compound & space group & theory & result \\
\hline
CsLuP2Se7 & C2 & r2SCAN+rVV10 & effective mass of electrons at an angle of 9° to the normal of the (100) plane 0.29 m₀; electron mass parallel to the b-axis 0.48 m₀; electron effective mass m$_{e}$* at 9° from c 3.0 m₀ \\
Cu$_{2}$ZnF$_{6}$ & #58 & r²SCAN & electron mass parallel to the c-axis 24 m₀; electron effective mass m$_{e}$* along the a direction 30 m₀ \\
C$_{12}$H$_{36}$Cl$_{2}$P$_{4}$W & #121 & r2SCAN+rVV10 & electron effective mass in the ab plane 5.7 m₀; electron mass parallel to the c-axis 4.1 m₀ \\
LiScIn$_{4}$S$_{8}$ & #160 & r²SCAN & electron effective mass in the ab plane 0.20 m₀; electron mass parallel to the c-axis 0.17 m₀ \\
C$_{10}$H$_{17}$BN$_{4}$O$_{5}$ & #4 & r2SCAN+rVV10 & electron mass parallel to the b-axis 6.5 m₀ \\
ordered CsI$_{0.75}$Cl$_{0.25}$ & #65 & r2SCAN+rVV10 & electron effective mass m$_{e}$* along the a direction 0.37 m₀; electron mass parallel to the b-axis 0.38 m₀; electron mass parallel to the c-axis 0.38 m₀ \\
CaYAgSe$_{3}$ & #11 & r²SCAN & m$_{e}$* at 4° from a 0.32 m₀; electron mass parallel to the b-axis 0.34 m₀; electron effective mass along a direction 4° from the reciprocal axis c* 1.9 m₀ \\
CaPaCl6 & R-3 & r2SCAN+rVV10 & electron effective mass in the ab plane 6.8 m₀; electron mass parallel to the c-axis 6.2 m₀ \\
C$_{14}$H$_{19}$NO$_{2}$ & #4 & r2SCAN+rVV10 & electron mass parallel to the b-axis 6.0 m₀; electron mass parallel to the c-axis 12 m₀ \\
Rb3GeCl7 & P4/mbm & r2SCAN+rVV10 & electron effective mass in the ab plane 2.8 m₀; electron mass parallel to the c-axis 0.87 m₀ \\
CsNpNbO$_{6}$ & #74 & r²SCAN & electron effective mass m$_{e}$* along the a direction 2.0 m₀; electron mass parallel to the c-axis 2.1 m₀; electron mass parallel to the b-axis 2.4 m₀ \\
CsGdW$_{2}$O$_{8}$ & #164 & r²SCAN & electron effective mass in the ab plane 0.97 m₀; electron mass parallel to the c-axis 5.2 m₀ \\